{"formula": "CrRhPt2", "sg": "P3_121, #152", "xc": "r²SCAN", "magnetization M [Bohr magnetons per atom]": 0.60}
{"formula": "CrF3", "sg": "P6_322, #182", "xc": "r2SCAN+U", "magnetization M [Bohr magnetons per atom]": 0.00}